Calculated properties

| compound | symmetry | system | functional | remark | result |
|---|---|---|---|---|---|
| rock-salt LaAs | Fm-3m | -3.6% biaxial strain in the (001) plane | r2SCAN | doubtful | density of states N(E) averaged over approximately E_F ± 0.2 eV 0.061 states/eV per atom |
| CdSiTe2 | P-6m2 | - | LDA (VWN) | doubtful | density of states N(E) averaged over approximately E_F ± 0.2 eV 0.104 states/eV per atom |
| CuAl | P6_3/mmc, hexagonal | constrained to the SnCu lattice | r2SCAN | - | density of states N(E) averaged over approximately E_F ± 0.2 eV 0.504 states/eV per atom; Fermi velocity averaged over the Fermi surface 9.154 10⁵ m/s |
| WMg2B6 | P6/mmm, hexagonal | (0001) in-plane biaxial strain of -1% | PBE | - | density of states N(E) averaged over approximately E_F ± 0.2 eV 0.242 states/eV per atom |
| VAlO3 | R-3 | -1.5% biaxial strain in the (0001) plane | LAK | doubtful: the average over energy may be far from the value at the Fermi level itself, and can even change the other way | density of states N(E) averaged over approximately E_F ± 0.2 eV 0.121 states/eV per atom |
| TaNb3N4 | Pm-3m, cubic | - | r2SCAN | doubtful | density of states N(E) averaged over approximately E_F ± 0.2 eV 0.413 states/eV per atom |
| CuBr2 | C2/m | - | r2SCAN+D3(BJ) | - | density of states N(E) averaged over approximately E_F ± 0.2 eV 0.693 states/eV per atom; Fermi velocity averaged over the Fermi surface 3.373 10⁵ m/s |
| SnZrBa6O2 | P4/mmm, tetragonal | uniaxial ε_[001] = +3%, ε_⊥ = 0 | PBEsol | - | density of states N(E) averaged over approximately E_F ± 0.2 eV 1.219 states/eV per atom |